Calculated properties

We ran DFT-LDA on a neutral Ti antisite on the Zn site in TiNbZn4 [F-43m, no. 216] (periodic cell with 24 atoms) and found that its mean density of states in a window of roughly ±0.4 eV centred on EF is 0.959 states/eV per atom. When Hf6CN [P312, no. 149] is calculated with rMS-RPBEl, the mean density of states in a window of roughly ±0.4 eV centred on EF is 0.675 states/eV per atom and the energy of mixing ΔE_mix (reference states: Hf3N and Hf3C, both in space group P6322) is -1.416 meV/atom. When a Mo dopant on a vanadium site (next to 12 V and 2 Zn) in V8Zn [I4/mmm, no. 139] (sublattice concentration 1/24) is calculated with MS1, the mean density of states in a window of roughly ±0.4 eV centred on EF is 1.205 states/eV per atom. We ran r2SCAN meta-GGA on Cr6IrRh [Pm-3] and found that its mean density of states in a window of roughly ±0.4 eV centred on EF is 1.353 states/eV per atom and its energy of mixing ΔE_mix (reference states: Cr3Ir and Cr3Rh, both in space group Pm-3n) is -0.945 meV/atom.